DFT results

- Al4Cu2Fe in No. 166, (0001) slab, t_film = 13.2 Å: r2SCAN DOS within ~0.2 eV of E_F 0.351 states/eV per atom, spin polarization around the Fermi energy 29.32 %, maximum local spin moment 1.297 μB
- Pd12Sr in No. 71, neutral N interstitial (N_{i}), supercell of 26 atoms, under palladium-rich conditions: r2SCAN+D3(BJ) (remark: doubtful: it includes the strain energy of another functional's geometry) energy of formation 0.7 eV
- VTaSnS6 in No. 8, two-dimensional (2D) nanosheet, 2 ML: MS-B86bl (remark: doubtful) electron work function 5.8 eV
- Zn4PdPt3Ca2 in No. 115, Cd-on-Zn substitution (Cd_{Zn}) (site 2 of 3), 1 out of 16: HSE06 DOS within ~0.4 eV of E_F 0.264 states/eV per atom
- Al4Np in No. 74, (100) slab, t_film = 8.8 Å: SOGGA (remark: not the ground state; doubtful: the run may have ended in a false, metastable or unconverged electronic or spin state) DOS within ~0.2 eV of E_F 2.160 states/eV per atom, spin polarization around the Fermi energy 35.77 %
- Pt2BiSb in P-6m2, neutral Bi vacancy, 32-atom cell: r2SCAN mean outward displacement of first-shell atoms from the defect site 0.006 Å, maximum host-atom displacement 0.122 Å
- Cu4La4O4SSe3 in No. 99, Gd-on-La substitution (Gd_{La}) (site 3 of 3), 1 out of 8: PBEsol computed largest spacing between adjacent energy levels near the Fermi level 1.302 eV, computed E_gap (HOMO-LUMO) 1.302 eV
- Ni8SiGe7 in R3: r2SCAN volumetric mass density 8.317 g cm⁻³, mean nearest-neighbour (NN) spacing 2.395 Å, unit-cell parameter a 6.596 Å, unit cell dimension c 15.99 Å, average distance from Si to its 7 nearest neighbors 2.413 Å, average distance from Ge to its 7 nearest neighbors 2.504 Å
- Ba2BiTaO6 in C2/m, Ru substituting for Ta, 1 in 4: r2SCAN+rVV10 (remark: doubtful: it includes the strain energy of another functional's geometry) substitutional energy 7.2 eV
- AlGaPdRu in No. 216, Si-on-Ga substitution (Si_{Ga}), 1 out of 8: PBEsol DOS within ~0.4 eV of E_F 0.405 states/eV per atom
- NiPt4Fe4 in No. 139: r2SCAN net magnetization 1.7 μB/atom
- CrCuBaAs2 in No. 119, (100) slab, t_film = 8.1 Å: WC (remark: doubtful: it includes the strain energy of another functional's geometry) surface energy 1.0 J/m2
- Ga2YLa in No. 123, Cd-on-Ga substitution (Cd_{Ga}), 1 out of 16: PBEsol DOS within ~0.4 eV of E_F 0.608 states/eV per atom
- InAu2Ca in No. 194, (10-10) slab, t_film = 12.2 Å: r2SCAN electron work function 3.5 eV
- Al5Co4Ta in No. 123, (101) slab, t_film = 11.1 Å: r2SCAN-L DOS within ~0.2 eV of E_F 0.640 states/eV per atom
- In2GaAlP4 in P3m1, neutral Al-on-In antisite (site 1 of 2), 32-atom cell, from the pure elements: r2SCAN energy of formation -0.9 eV
- MnCaF6 in No. 148: PBEsol+DMFT max. long-lived d moment (PM state) 2.951 μB, largest instantaneous d-shell magnetic moment 3.102 μB
- InMg3 in No. 194: r2SCAN DOS within ~0.4 eV of E_F 0.397 states/eV per atom
- IrBiO4 in P21/c, (001) surface, 11.0 Å film: r2SCAN electron work function 5.3 eV
- InCdTlBr6 in No. 149, (11-20) slab, t_film = 14.0 Å: PBEsol ionization potential (IP) 6.9 eV
- Sc2GeTe in No. 194, (11-20) slab, t_film = 4.0 Å: LDA ionization potential (IP) 5.0 eV
- GaNi4Zr2Sb in No. 164, neutral Sb monovacancy (V_{Sb}), 32 atoms per supercell: PBEsol DOS within ~0.4 eV of E_F 0.604 states/eV per atom
- AlCuCa in No. 62, (100) slab, t_film = 7.0 Å: PBEsol computed bandgap 0.0 eV
- InCuPtHf in No. 216, (110) slab, t_film = 6.8 Å: HSEsol+SOC (remark: doubtful) DOS within ~0.2 eV of E_F 0.510 states/eV per atom